Calculated properties

We ran HSEsol on Hf2TiSiO8 in I-4m2 (remark: doubtful: it includes the strain energy of another functional's geometry) and found that its excess enthalpy over a mechanical mixture of I41/amd HfSiO4 and I41/amd HfTiO4 is 10.65 meV atom⁻¹.